Relaxed structures from a DFT study of Ru(CO)4 adsorbed on Al-terminated RuAl(100) precovered with 1.9 CH3CH(CH2)CH3 per nm²

They can include metastable forms and reference structures, such as a clean host or a free molecule. Learned potentials proposed many of the starting structures, and made any amorphous part.

A slab (Al48C12H18O4Ru37), relaxed in rev-vdW-DF2 with the first 48 atoms held:
119
Lattice="10.7907 0 0 -4.1503 9.9606 0 0 0 27.5" pbc="T T F"
Al 0 0 6
Al 4.15 0.83 6
Al 8.3 1.66 6
Al 1.66 2.49 6
Al 5.81 3.32 6
Al -0.83 4.15 6
Al 3.32 4.98 6
Al 7.471 5.81 6
Al 0.83 6.64 6
Al 4.98 7.471 6
Al -1.66 8.3 6
Al 2.49 9.131 6
Ru 2.075 0.415 7.496
Ru 6.225 1.245 7.496
Ru -0.415 2.075 7.496
Ru 3.735 2.905 7.496
Ru 7.886 3.735 7.496
Ru 1.245 4.565 7.496
Ru 5.395 5.395 7.496
Ru -1.245 6.225 7.496
Ru 2.905 7.056 7.496
Ru 7.055 7.886 7.496
Ru 0.415 8.716 7.496
Ru 4.565 9.546 7.496
Al 0 0 8.993
Al 4.15 0.83 8.993
Al 8.3 1.66 8.993
Al 1.66 2.49 8.993
Al 5.81 3.32 8.993
Al -0.83 4.15 8.993
Al 3.32 4.98 8.993
Al 7.471 5.81 8.993
Al 0.83 6.64 8.993
Al 4.98 7.471 8.993
Al -1.66 8.3 8.993
Al 2.49 9.131 8.993
Ru 2.075 0.415 10.489
Ru 6.225 1.245 10.489
Ru -0.415 2.075 10.489
Ru 3.735 2.905 10.489
Ru 7.886 3.735 10.489
Ru 1.245 4.565 10.489
Ru 5.395 5.395 10.489
Ru -1.245 6.225 10.489
Ru 2.905 7.056 10.489
Ru 7.055 7.886 10.489
Ru 0.415 8.716 10.489
Ru 4.565 9.546 10.489
Al 0.014 0.021 12.005
Al 4.101 0.822 11.959
Al 8.307 1.664 11.976
Al 1.646 2.501 11.989
Al 5.826 3.342 11.965
Al -0.818 4.132 11.995
Al 3.32 4.97 11.974
Al 7.475 5.816 11.984
Al 0.84 6.639 11.985
Al 4.985 7.462 11.973
Al -1.68 8.314 11.97
Al 2.502 9.105 11.951
Ru 6.133 1.213 13.419
Ru 2.082 0.436 13.545
Ru 3.78 2.888 13.511
Ru 7.918 3.724 13.541
Ru 5.414 5.395 13.532
Ru -1.213 6.259 13.481
Ru 2.886 7.032 13.511
Ru 0.415 8.728 13.494
Ru 4.585 9.541 13.493
Ru 1.235 4.583 13.558
Ru 7.046 7.887 13.581
Ru -0.478 2.079 13.71
Al 2.494 9.115 14.746
Al 8.032 1.55 14.793
Al 1.752 2.525 14.794
Al 5.85 3.298 14.811
Al 3.335 4.96 14.789
Al 7.533 5.79 14.818
Al 4.939 7.47 14.796
Al -1.637 8.311 14.773
Al -0.794 4.309 14.908
Al -4.087 9.917 14.954
Al 4.14 0.801 15.068
Al 0.843 6.695 15.081
C 9.934 1.994 15.696
O -0.336 1.052 16.46
Ru 8.332 3.331 16.642
C 4.221 1.072 17.062
H 2.234 1.971 17.09
H 3.08 5.519 17.06
C 0.731 6.976 17.081
H 4.915 1.925 17.207
H 0.043 7.838 17.2
H 2.631 8.012 17.296
H -2.157 9.42 17.279
C 7.067 4.575 17.41
H 4.716 0.219 17.561
C 7.702 1.787 17.591
H 0.214 6.13 17.567
C 2.906 1.385 17.785
C -1.005 3.754 17.799
C 2.02 7.268 17.865
O 6.358 5.249 18.037
C 2.859 6.005 18.037
C 2.151 0.111 18.16
O 7.46 0.868 18.25
H 3.827 6.202 18.521
H 1.162 0.33 18.588
O -0.162 3.86 18.584
H 2.309 5.26 18.633
H 3.629 3.203 18.749
H -1.416 9.491 18.893
C 3.115 2.268 19.019
C 1.742 7.879 19.244
H 1.177 8.819 19.157
H 2.161 2.525 19.506
H 3.747 1.74 19.752
H 2.675 8.097 19.787
H 1.144 7.179 19.852

A slab (Al48C12H18O4Ru37), relaxed in rev-vdW-DF2 with the first 48 atoms held:
119
Lattice="10.7907 0 0 -4.1503 9.9606 0 0 0 27.5" pbc="T T F"
Al 0 0 6
Al 4.15 0.83 6
Al 8.3 1.66 6
Al 1.66 2.49 6
Al 5.81 3.32 6
Al -0.83 4.15 6
Al 3.32 4.98 6
Al 7.471 5.81 6
Al 0.83 6.64 6
Al 4.98 7.471 6
Al -1.66 8.3 6
Al 2.49 9.131 6
Ru 2.075 0.415 7.496
Ru 6.225 1.245 7.496
Ru -0.415 2.075 7.496
Ru 3.735 2.905 7.496
Ru 7.886 3.735 7.496
Ru 1.245 4.565 7.496
Ru 5.395 5.395 7.496
Ru -1.245 6.225 7.496
Ru 2.905 7.056 7.496
Ru 7.055 7.886 7.496
Ru 0.415 8.716 7.496
Ru 4.565 9.546 7.496
Al 0 0 8.993
Al 4.15 0.83 8.993
Al 8.3 1.66 8.993
Al 1.66 2.49 8.993
Al 5.81 3.32 8.993
Al -0.83 4.15 8.993
Al 3.32 4.98 8.993
Al 7.471 5.81 8.993
Al 0.83 6.64 8.993
Al 4.98 7.471 8.993
Al -1.66 8.3 8.993
Al 2.49 9.131 8.993
Ru 2.075 0.415 10.489
Ru 6.225 1.245 10.489
Ru -0.415 2.075 10.489
Ru 3.735 2.905 10.489
Ru 7.886 3.735 10.489
Ru 1.245 4.565 10.489
Ru 5.395 5.395 10.489
Ru -1.245 6.225 10.489
Ru 2.905 7.056 10.489
Ru 7.055 7.886 10.489
Ru 0.415 8.716 10.489
Ru 4.565 9.546 10.489
Al 2.499 9.107 11.95
Al 0.016 0.021 12.006
Al 4.1 0.819 11.96
Al 8.306 1.664 11.975
Al 1.648 2.499 11.986
Al 5.826 3.342 11.964
Al -0.819 4.133 11.994
Al 3.321 4.968 11.971
Al 7.478 5.818 11.985
Al 0.838 6.642 11.984
Al 4.987 7.462 11.972
Al -1.681 8.313 11.974
Ru 6.129 1.215 13.42
Ru 3.784 2.888 13.511
Ru 7.916 3.724 13.538
Ru 5.415 5.396 13.53
Ru -1.209 6.26 13.488
Ru 2.888 7.031 13.503
Ru 0.41 8.728 13.503
Ru 4.587 9.542 13.491
Ru 2.082 0.434 13.55
Ru 1.234 4.585 13.551
Ru 7.044 7.886 13.585
Ru -0.48 2.078 13.713
Al 2.495 9.117 14.732
Al 8.029 1.55 14.789
Al 1.75 2.528 14.772
Al 5.85 3.299 14.816
Al 3.337 4.962 14.784
Al 7.533 5.786 14.819
Al 4.935 7.468 14.796
Al -1.642 8.309 14.787
Al -0.793 4.304 14.91
Al -4.089 9.917 14.961
Al 4.139 0.819 15.088
Al 0.859 6.688 15.085
C 9.927 1.998 15.702
O -0.365 1.048 16.467
Ru 8.301 3.353 16.632
H 2.876 5.039 16.985
C 4.244 0.799 17.104
H 2.043 2.45 17.055
C 0.878 6.929 17.094
H 2.946 7.59 17.219
H 0.352 7.888 17.26
H -1.889 9.886 17.313
C 7.033 4.601 17.378
H 0.798 9.947 17.366
H 4.736 1.724 17.466
C 7.696 1.799 17.581
H 0.246 6.168 17.584
C -1.109 3.844 17.846
C 2.235 6.976 17.82
C 2.93 0.611 17.882
C 2.203 1.941 18.035
O 6.34 5.288 18.011
C 2.831 5.578 17.961
O 7.471 0.882 18.249
H 3.847 5.589 18.378
H 1.214 1.831 18.499
H 2.811 2.64 18.633
H 2.187 4.952 18.598
O -0.346 4.032 18.695
H 1.799 8.662 19.14
C 2.149 7.623 19.207
H -0.576 8.944 19.191
C -1.016 9.949 19.269
H 3.131 7.631 19.708
H 1.444 7.065 19.845
H -1.97 9.862 19.813
H 3.817 0.609 19.872

A slab (Al48C12H18O4Ru37), relaxed in rev-vdW-DF2 with the first 48 atoms held:
119
Lattice="10.7907 0 0 -4.1503 9.9606 0 0 0 27.5" pbc="T T F"
Al 0 0 6
Al 4.15 0.83 6
Al 8.3 1.66 6
Al 1.66 2.49 6
Al 5.81 3.32 6
Al -0.83 4.15 6
Al 3.32 4.98 6
Al 7.471 5.81 6
Al 0.83 6.64 6
Al 4.98 7.471 6
Al -1.66 8.3 6
Al 2.49 9.131 6
Ru 2.075 0.415 7.496
Ru 6.225 1.245 7.496
Ru -0.415 2.075 7.496
Ru 3.735 2.905 7.496
Ru 7.886 3.735 7.496
Ru 1.245 4.565 7.496
Ru 5.395 5.395 7.496
Ru -1.245 6.225 7.496
Ru 2.905 7.056 7.496
Ru 7.055 7.886 7.496
Ru 0.415 8.716 7.496
Ru 4.565 9.546 7.496
Al 0 0 8.993
Al 4.15 0.83 8.993
Al 8.3 1.66 8.993
Al 1.66 2.49 8.993
Al 5.81 3.32 8.993
Al -0.83 4.15 8.993
Al 3.32 4.98 8.993
Al 7.471 5.81 8.993
Al 0.83 6.64 8.993
Al 4.98 7.471 8.993
Al -1.66 8.3 8.993
Al 2.49 9.131 8.993
Ru 2.075 0.415 10.489
Ru 6.225 1.245 10.489
Ru -0.415 2.075 10.489
Ru 3.735 2.905 10.489
Ru 7.886 3.735 10.489
Ru 1.245 4.565 10.489
Ru 5.395 5.395 10.489
Ru -1.245 6.225 10.489
Ru 2.905 7.056 10.489
Ru 7.055 7.886 10.489
Ru 0.415 8.716 10.489
Ru 4.565 9.546 10.489
Al 0.001 0.019 12.006
Al 4.103 0.832 11.952
Al 8.319 1.664 11.972
Al 1.651 2.482 11.987
Al 5.828 3.34 11.96
Al -0.813 4.138 12.001
Al 3.313 4.976 11.983
Al 7.456 5.818 11.986
Al 0.839 6.634 11.965
Al 5.004 7.473 11.977
Al -1.68 8.314 11.982
Al 2.494 9.099 11.955
Ru 6.165 1.218 13.413
Ru 3.779 2.938 13.507
Ru 7.919 3.725 13.533
Ru 5.38 5.39 13.521
Ru -1.254 6.27 13.473
Ru 2.923 7.023 13.508
Ru 0.381 8.72 13.504
Ru 4.576 9.545 13.507
Ru 2.06 0.396 13.552
Ru 1.262 4.551 13.552
Ru 7.089 7.903 13.599
Ru -0.476 2.094 13.725
Al 2.476 9.099 14.738
Al 4.134 0.841 14.785
Al 8.052 1.562 14.803
Al 1.767 2.487 14.775
Al 5.849 3.313 14.805
Al 7.479 5.781 14.807
Al 0.833 6.651 14.757
Al 4.992 7.469 14.787
Al -0.785 4.333 14.917
Al -4.113 9.928 14.976
Al 3.329 4.975 15.088
Al -1.631 8.289 15.108
C 9.92 2.03 15.718
O -0.349 1.099 16.49
Ru 8.269 3.42 16.627
H 2.014 2.649 17.002
C 3.508 5.085 17.09
H 1.008 7.624 17.061
C -1.665 8.355 17.125
H -0.12 9.886 17.238
H 3.675 6.16 17.31
C 7.251 2.01 17.442
H 4.463 4.595 17.366
C 7.259 4.894 17.357
H -2.6 8.894 17.384
H -1.804 7.335 17.534
H 1.44 4.949 17.705
C -0.489 9.021 17.854
C 2.358 3.03 17.992
C -1.243 3.703 18.005
C 2.423 4.553 18.033
O 6.733 5.7 18.007
C 0.679 8.053 18.029
O 6.688 1.209 18.064
H 3.354 2.587 18.163
H 1.558 8.538 18.482
H 1.654 2.616 18.727
H 0.379 7.207 18.67
O -0.588 3.848 18.945
H 2.415 0.331 19.118
C -0.894 9.591 19.218
C 2.656 5.013 19.477
H 2.704 6.111 19.535
H 4.093 0.157 19.704
H 3.615 4.619 19.852
H -1.217 8.774 19.883
H 1.856 4.667 20.15

A slab (Al48C12H18O4Ru37), relaxed in rev-vdW-DF2 with the first 48 atoms held:
119
Lattice="10.7907 0 0 -4.1503 9.9606 0 0 0 27.5" pbc="T T F"
Al 0 0 6
Al 4.15 0.83 6
Al 8.3 1.66 6
Al 1.66 2.49 6
Al 5.81 3.32 6
Al -0.83 4.15 6
Al 3.32 4.98 6
Al 7.471 5.81 6
Al 0.83 6.64 6
Al 4.98 7.471 6
Al -1.66 8.3 6
Al 2.49 9.131 6
Ru 2.075 0.415 7.496
Ru 6.225 1.245 7.496
Ru -0.415 2.075 7.496
Ru 3.735 2.905 7.496
Ru 7.886 3.735 7.496
Ru 1.245 4.565 7.496
Ru 5.395 5.395 7.496
Ru -1.245 6.225 7.496
Ru 2.905 7.056 7.496
Ru 7.055 7.886 7.496
Ru 0.415 8.716 7.496
Ru 4.565 9.546 7.496
Al 0 0 8.993
Al 4.15 0.83 8.993
Al 8.3 1.66 8.993
Al 1.66 2.49 8.993
Al 5.81 3.32 8.993
Al -0.83 4.15 8.993
Al 3.32 4.98 8.993
Al 7.471 5.81 8.993
Al 0.83 6.64 8.993
Al 4.98 7.471 8.993
Al -1.66 8.3 8.993
Al 2.49 9.131 8.993
Ru 2.075 0.415 10.489
Ru 6.225 1.245 10.489
Ru -0.415 2.075 10.489
Ru 3.735 2.905 10.489
Ru 7.886 3.735 10.489
Ru 1.245 4.565 10.489
Ru 5.395 5.395 10.489
Ru -1.245 6.225 10.489
Ru 2.905 7.056 10.489
Ru 7.055 7.886 10.489
Ru 0.415 8.716 10.489
Ru 4.565 9.546 10.489
Al 0.013 0.017 12.001
Al 4.128 0.827 11.992
Al 8.299 1.656 11.972
Al 1.655 2.468 11.984
Al 5.809 3.318 11.962
Al -0.827 4.149 11.988
Al 3.326 4.974 11.966
Al 7.481 5.826 11.986
Al 0.817 6.651 11.988
Al 4.98 7.476 11.97
Al -1.655 8.293 11.999
Al 2.498 9.13 11.973
Ru 6.192 1.236 13.505
Ru 3.743 2.879 13.515
Ru 7.885 3.741 13.488
Ru 1.25 4.57 13.492
Ru 5.404 5.398 13.505
Ru 2.899 7.05 13.512
Ru 7.054 7.915 13.514
Ru 0.412 8.746 13.519
Ru 4.595 9.559 13.523
Ru 2.076 0.382 13.575
Ru -0.425 2.067 13.552
Ru -1.24 6.215 13.552
Al 8.268 1.668 14.783
Al 1.661 2.488 14.776
Al 5.823 3.318 14.772
Al 3.323 4.96 14.774
Al 4.987 7.477 14.78
Al 2.502 9.14 14.783
Al -0.83 4.151 14.886
Al 7.451 5.828 14.883
Al 0.844 6.67 14.885
Al -1.652 8.25 14.915
Al 4.131 0.83 15.098
Al -4.138 9.956 15.114
Ru -1.206 6.136 16.754
H 5.074 7.811 16.938
H 6.139 2.671 17.009
C 7.575 5.664 16.972
C 0.771 6.623 16.996
C -0.001 0.108 17.126
C 4.124 0.781 17.112
H 6.196 0.144 17.27
H 8.645 0.331 17.373
H 0.322 1.144 17.353
H -0.596 9.829 17.37
H 3.509 1.617 17.502
H -3.35 9.428 17.538
C -0.794 4.521 17.674
C 5.467 0.76 17.859
O 6.853 5.4 17.87
O 1.537 6.793 17.88
C 5.025 8.288 17.948
C 5.339 9.781 17.894
C 6.05 2.163 17.995
C -1.576 7.4 18.137
H 4.022 8.073 18.347
H 7.057 2.166 18.441
O -0.523 3.634 18.371
H 5.397 2.8 18.613
H 5.771 7.751 18.553
O -1.799 8.022 19.086
C 5.357 0.113 19.245
H 0.879 9.028 19.172
C 9.538 0.357 19.332
H 9.675 1.446 19.345
H 6.321 0.131 19.777
H 8.617 0.116 19.887
H 4.62 0.657 19.857
H 6.235 9.864 19.871

A slab (Al48C12H18O4Ru37), relaxed in rev-vdW-DF2 with the first 48 atoms held:
119
Lattice="10.7907 0 0 -4.1503 9.9606 0 0 0 27.5" pbc="T T F"
Al 0 0 6
Al 4.15 0.83 6
Al 8.3 1.66 6
Al 1.66 2.49 6
Al 5.81 3.32 6
Al -0.83 4.15 6
Al 3.32 4.98 6
Al 7.471 5.81 6
Al 0.83 6.64 6
Al 4.98 7.471 6
Al -1.66 8.3 6
Al 2.49 9.131 6
Ru 2.075 0.415 7.496
Ru 6.225 1.245 7.496
Ru -0.415 2.075 7.496
Ru 3.735 2.905 7.496
Ru 7.886 3.735 7.496
Ru 1.245 4.565 7.496
Ru 5.395 5.395 7.496
Ru -1.245 6.225 7.496
Ru 2.905 7.056 7.496
Ru 7.055 7.886 7.496
Ru 0.415 8.716 7.496
Ru 4.565 9.546 7.496
Al 0 0 8.993
Al 4.15 0.83 8.993
Al 8.3 1.66 8.993
Al 1.66 2.49 8.993
Al 5.81 3.32 8.993
Al -0.83 4.15 8.993
Al 3.32 4.98 8.993
Al 7.471 5.81 8.993
Al 0.83 6.64 8.993
Al 4.98 7.471 8.993
Al -1.66 8.3 8.993
Al 2.49 9.131 8.993
Ru 2.075 0.415 10.489
Ru 6.225 1.245 10.489
Ru -0.415 2.075 10.489
Ru 3.735 2.905 10.489
Ru 7.886 3.735 10.489
Ru 1.245 4.565 10.489
Ru 5.395 5.395 10.489
Ru -1.245 6.225 10.489
Ru 2.905 7.056 10.489
Ru 7.055 7.886 10.489
Ru 0.415 8.716 10.489
Ru 4.565 9.546 10.489
Al 0.007 0.01 11.974
Al 4.148 0.831 11.982
Al 8.306 1.662 11.98
Al 1.663 2.497 11.987
Al 5.807 3.327 11.986
Al -0.841 4.14 11.974
Al 3.324 4.976 11.995
Al 7.482 5.804 11.97
Al 0.843 6.644 11.987
Al 4.958 7.469 11.988
Al -1.672 8.301 11.968
Al 2.495 9.124 11.973
Ru 2.093 0.425 13.522
Ru 6.204 1.239 13.52
Ru 3.745 2.892 13.515
Ru 1.239 4.591 13.498
Ru 5.396 5.431 13.504
Ru -1.215 6.23 13.508
Ru 7.018 7.878 13.504
Ru 0.411 8.694 13.492
Ru 4.581 9.53 13.507
Ru -0.387 2.08 13.559
Ru 7.86 3.724 13.552
Ru 2.895 7.04 13.56
Al 8.301 1.629 14.78
Al -0.834 4.159 14.784
Al 7.492 5.826 14.773
Al -1.688 8.298 14.761
Al 2.489 9.127 14.766
Al -4.132 9.953 14.816
Al 4.147 0.803 14.937
Al 1.705 2.531 14.89
Al 5.779 3.349 14.881
Al 3.319 4.998 14.88
Al 0.821 6.634 15.096
Al 4.951 7.497 15.066
Ru 3.739 3.124 16.592
C 4.132 0.115 16.844
H 6.42 9.447 16.774
H -0.529 4.169 16.878
C 0.738 6.567 17.117
C 5.15 7.665 17.072
C 5.425 2.632 17.34
H -1.435 6.609 17.28
H 8.222 0.217 17.371
C 2.225 2.275 17.385
H 1.522 5.867 17.446
H 5.706 6.766 17.399
H 1.074 7.552 17.489
H 4.153 7.577 17.536
C 5.839 8.917 17.615
C 3.634 4.613 17.755
C -0.569 6.172 17.831
C -0.752 4.654 17.86
O -0.029 9.706 17.938
O 6.386 2.363 17.951
O 1.386 1.802 18.051
C 4.846 9.957 18.127
H -1.766 4.343 18.156
H -3.118 7.915 18.223
H 9.492 0.94 18.401
H -0.025 4.189 18.546
O 3.613 5.353 18.648
C 6.92 8.596 18.649
H -3.359 9.5 19.008
H 4.322 9.568 19.015
C -0.634 6.682 19.277
H -0.595 7.777 19.32
H 6.461 8.085 19.51
H 0.222 6.29 19.849
H -1.558 6.352 19.779

A slab (Al48C12H18O4Ru37), relaxed in rev-vdW-DF2 with the first 48 atoms held:
119
Lattice="10.7907 0 0 -4.1503 9.9606 0 0 0 32.5" pbc="T T F"
Al 0 0 6
Al 4.15 0.83 6
Al 8.3 1.66 6
Al 1.66 2.49 6
Al 5.81 3.32 6
Al -0.83 4.15 6
Al 3.32 4.98 6
Al 7.471 5.81 6
Al 0.83 6.64 6
Al 4.98 7.471 6
Al -1.66 8.3 6
Al 2.49 9.131 6
Ru 2.075 0.415 7.496
Ru 6.225 1.245 7.496
Ru -0.415 2.075 7.496
Ru 3.735 2.905 7.496
Ru 7.886 3.735 7.496
Ru 1.245 4.565 7.496
Ru 5.395 5.395 7.496
Ru -1.245 6.225 7.496
Ru 2.905 7.056 7.496
Ru 7.055 7.886 7.496
Ru 0.415 8.716 7.496
Ru 4.565 9.546 7.496
Al 0 0 8.993
Al 4.15 0.83 8.993
Al 8.3 1.66 8.993
Al 1.66 2.49 8.993
Al 5.81 3.32 8.993
Al -0.83 4.15 8.993
Al 3.32 4.98 8.993
Al 7.471 5.81 8.993
Al 0.83 6.64 8.993
Al 4.98 7.471 8.993
Al -1.66 8.3 8.993
Al 2.49 9.131 8.993
Ru 2.075 0.415 10.489
Ru 6.225 1.245 10.489
Ru -0.415 2.075 10.489
Ru 3.735 2.905 10.489
Ru 7.886 3.735 10.489
Ru 1.245 4.565 10.489
Ru 5.395 5.395 10.489
Ru -1.245 6.225 10.489
Ru 2.905 7.056 10.489
Ru 7.055 7.886 10.489
Ru 0.415 8.716 10.489
Ru 4.565 9.546 10.489
Al 0.001 -0.001 11.971
Al 4.157 0.843 11.978
Al 8.3 1.66 11.988
Al 1.656 2.491 11.977
Al 5.809 3.322 11.981
Al -0.824 4.149 11.975
Al 3.324 4.978 11.99
Al 7.461 5.798 11.977
Al 0.829 6.642 11.972
Al 4.977 7.474 11.977
Al -1.66 8.301 11.967
Al 2.494 9.124 11.975
Ru 2.082 0.414 13.524
Ru 6.25 1.246 13.527
Ru -0.439 2.064 13.531
Ru 3.728 2.931 13.544
Ru 7.895 3.71 13.53
Ru 1.267 4.575 13.525
Ru 5.37 5.392 13.544
Ru -1.25 6.228 13.523
Ru 2.903 7.03 13.527
Ru 7.058 7.88 13.52
Ru 0.41 8.719 13.524
Ru 4.566 9.572 13.533
Al 4.174 0.858 14.786
Al 1.639 2.495 14.779
Al 5.813 3.318 14.811
Al -0.81 4.15 14.777
Al 7.454 5.78 14.781
Al 0.83 6.639 14.811
Al 4.969 7.488 14.78
Al -1.661 8.299 14.802
Al 2.495 9.114 14.772
Al -4.15 9.959 14.797
Al 8.291 1.669 15.089
Al 3.316 4.989 15.091
H 6.331 2.987 16.818
H 1.362 6.28 16.851
C 8.067 1.684 17.108
C 3.119 4.998 17.113
H 7.782 0.653 17.39
H 2.867 3.958 17.395
H 8.36 4.39 17.374
H 3.335 7.725 17.431
H 9.046 1.863 17.592
H 4.102 5.203 17.578
C 7.04 2.677 17.66
C 2.073 5.962 17.687
C 7.683 3.975 18.142
C 2.698 7.257 18.203
H 5.586 1.194 18.322
H 0.653 4.432 18.32
H 6.929 4.739 18.387
H 1.934 7.989 18.507
C 6.112 2.078 18.719
C 1.159 5.32 18.732
H 8.283 3.787 19.047
H 5.357 2.807 19.057
H 0.388 6.023 19.088
H 3.342 7.048 19.072
H 6.698 1.754 19.593
H 1.752 4.993 19.602
O 5.837 6.505 20.305
C 6.331 5.918 21.175
O 8.679 2.058 21.78
C 8.168 3.039 22.121
C -1.897 5.718 22.239
Ru 7.245 4.695 22.317
O -0.926 6.337 22.258
C 5.597 3.827 22.866
O 4.629 3.343 23.257

A slab (Al48C8H18Ru36), relaxed in rev-vdW-DF2 with the first 48 atoms held:
110
Lattice="10.7907 0 0 -4.1503 9.9606 0 0 0 27.5" pbc="T T F"
Al 0 0 6
Al 4.15 0.83 6
Al 8.3 1.66 6
Al 1.66 2.49 6
Al 5.81 3.32 6
Al -0.83 4.15 6
Al 3.32 4.98 6
Al 7.471 5.81 6
Al 0.83 6.64 6
Al 4.98 7.471 6
Al -1.66 8.3 6
Al 2.49 9.131 6
Ru 2.075 0.415 7.496
Ru 6.225 1.245 7.496
Ru -0.415 2.075 7.496
Ru 3.735 2.905 7.496
Ru 7.886 3.735 7.496
Ru 1.245 4.565 7.496
Ru 5.395 5.395 7.496
Ru -1.245 6.225 7.496
Ru 2.905 7.056 7.496
Ru 7.055 7.886 7.496
Ru 0.415 8.716 7.496
Ru 4.565 9.546 7.496
Al 0 0 8.993
Al 4.15 0.83 8.993
Al 8.3 1.66 8.993
Al 1.66 2.49 8.993
Al 5.81 3.32 8.993
Al -0.83 4.15 8.993
Al 3.32 4.98 8.993
Al 7.471 5.81 8.993
Al 0.83 6.64 8.993
Al 4.98 7.471 8.993
Al -1.66 8.3 8.993
Al 2.49 9.131 8.993
Ru 2.075 0.415 10.489
Ru 6.225 1.245 10.489
Ru -0.415 2.075 10.489
Ru 3.735 2.905 10.489
Ru 7.886 3.735 10.489
Ru 1.245 4.565 10.489
Ru 5.395 5.395 10.489
Ru -1.245 6.225 10.489
Ru 2.905 7.056 10.489
Ru 7.055 7.886 10.489
Ru 0.415 8.716 10.489
Ru 4.565 9.546 10.489
Al 0.009 0.004 11.969
Al 4.153 0.817 11.996
Al 8.291 1.657 11.971
Al 1.656 2.501 11.977
Al 5.808 3.314 11.968
Al -0.826 4.154 11.971
Al 3.32 4.973 11.974
Al 7.483 5.814 11.969
Al 0.829 6.651 11.997
Al 4.967 7.468 11.969
Al -1.654 8.305 11.976
Al 2.487 9.126 11.98
Ru 2.094 0.434 13.53
Ru 6.201 1.236 13.537
Ru -0.423 2.076 13.525
Ru 3.739 2.875 13.524
Ru 7.885 3.736 13.512
Ru 1.239 4.594 13.534
Ru 5.406 5.398 13.515
Ru -1.219 6.231 13.535
Ru 2.881 7.041 13.54
Ru 7.047 7.884 13.514
Ru 0.42 8.714 13.549
Ru 4.571 9.547 13.519
Al 0.022 0.005 14.781
Al 8.277 1.656 14.789
Al 1.657 2.516 14.802
Al 5.804 3.319 14.781
Al -0.828 4.154 14.793
Al 3.325 4.95 14.775
Al 7.494 5.816 14.787
Al 4.959 7.467 14.781
Al -1.658 8.31 14.769
Al 2.489 9.124 14.803
Al 4.14 0.808 15.08
Al 0.834 6.658 15.108
H 2.208 2.144 16.89
C 4.072 1.022 17.097
H 3.449 6.259 17.136
C 0.72 6.715 17.134
H 4.915 1.694 17.349
H -0.266 7.178 17.346
H 2.092 8.384 17.34
H -2.487 9.684 17.354
H 0.643 5.682 17.531
H 4.312 0.056 17.574
C 2.774 1.573 17.695
C 1.801 7.47 17.921
C 3.062 6.625 18.104
C 1.834 0.461 18.157
H 3.639 3.425 18.446
H 0.855 0.856 18.472
H 3.871 7.192 18.592
H 2.839 5.743 18.727
C 3.007 2.599 18.805
H -1.874 9.883 19.011
H 2.06 3.025 19.176
H 0.414 8.584 19.195
C 1.308 7.95 19.291
H 3.527 2.124 19.654
H 2.081 8.528 19.825
H 1.038 7.083 19.917
